Simulation summary

Within DFT (r2SCAN), KNpO4 (Cmmm, #65) is found to have a net moment of 0.00 μB per atom.
ZrGe8Si3Se24 (P1) was studied in G0W0 with spin-orbit coupling, where its theoretical band gap equals 2.57 eV.
Within the study of doping limits (r2SCAN+rVV10, against HSE06's band edges), Li3Ga3SiTe4Se4 (P2, #3) is found to have a p-type doping limit above the valence-band top of 0.88 eV, a n-type doping limit below the conduction-band bottom of 1.14 eV and a lower doping limit of 0.88 eV.
Within DFT (r2SCAN), CsRh8Sb5 (P4/mmm) is found to have a bulk modulus of 70 GPa.
CaHf4CN4 (R-3m, #166) was studied in DFT-PBEsol, where its density equals 11.30 g/cm³, its energy above competing phases equals 2 meV/atom and its states at Fermi level equals 0.20 per eV per atom.
Within hybrid DFT (HSE06), Li4Mg2HfZr3N8 (R-3m, #166) is found to have a theoretical band gap of 2.41 eV.
Li3In17N18 (Pm, #6) was studied in DFT (r2SCAN), where its energy of formation equals -0.13 eV per atom.
Within DFT (r2SCAN), Ag2BiO4 (I41/a, #88) is found to have an energy above competing phases of 9 meV/atom.
Within DFT (r2SCAN), Hf4Ti2Os4Au3 (I4/mmm, #139) is found to have a density of 16.16 g/cm³, an energy above competing phases of 87 meV/atom, a cohesive energy of 6.60 eV/atom and a states at Fermi level of 0.39 per eV per atom.
K2B4N5H (P21/c, #14) was studied in DFT (r2SCAN), where its energy of formation equals -1.02 eV per atom.
The (01-1) surface of KHTe2O6F2 (P1) was studied in r2SCAN+rVV10 (remark: may be polar), where its surface energy equals 0.42 J/m².
a (100)-oriented CsBa2Pu2O6F surface (Cmcm, #63) (slab: large) was studied in the study of adsorption in HSE06 (starting from r2SCAN+rVV10's structures), where its adsorption energy of CO by HSE06 equals -0.21 eV.
Within DFT-PBEsol, the (10-13) surface of Hf7N (P63/mmc) is found to have a surface energy of 2.10 J/m².
Within DFT (r2SCAN), Mn3Pd6Bi (C2/m, #12) is found to have a volume of 15.9 Å³ per atom.
Within hybrid DFT (HSE06), BaTiO3 (Amm2) is found to have a theoretical least direct gap of 4.37 eV, a theoretical band gap with spin-orbit coupling of 3.88 eV, a density of 5.99 g/cm³ and an energy above competing phases of -28 meV/atom. Experimentally, BaTiO3 (perovskite, P4mm) has a band gap of 3.22 eV. Experimentally, BaTiO3 (phase not stated) has a density of 6.02 g/cm³ (with 0.45 wt% Fe2O3). Experimentally, BaTiO3 (tetragonal, P4mm) has a smallest direct gap of 3.05 eV (single crystal, 298 K, from k^2 extrapolation, optical absorption edge).
Within DFT (LDA), defect pyrochlore Pb4Ru4O13 (compare: elements) is found to have a theoretical band gap in LDA of 0.00 eV. Measurements on Pb2Ru2O6.5 (alloy, pyrochlore) find a band gap of 0 eV (metallic, no gap).
Bi2SiO4(SO4) (I-4, #82) was studied in r2SCAN+rVV10, where its energy of formation equals -1.83 eV per atom.
Sr2AuO2Cl (R-3m, #166) was studied in DFT (r2SCAN), where its energy of formation equals -2.32 eV per atom.
MnSb2 (I4/mcm, #140) was studied in DFT (r2SCAN), where its volume equals 22.4 Å³ per atom.
FeAl3 (P42/mnm, #136) was studied in DFT (r2SCAN), where its energy of formation equals -0.21 eV per atom. When FeAl3 (C2/m) is measured, the formation enthalpy is -112 kJ/mol.
Within HSE06+D3, CuCd2GaTe4 (I-42m, #121) is found to have a volume of 29.7 Å³ per atom.
Ba2BeSiO2N2 (Cmc21, #36) was studied in r2SCAN+rVV10, where its volume equals 14.2 Å³ per atom.
Pt2Ag (P-3m1, #164) was studied in r2SCAN+D4, where its energy of formation equals -0.03 eV per atom.
Within DFT (r2SCAN), KMn7Pt24 (Pm-3m, #221) is found to have a volume of 15.2 Å³ per atom.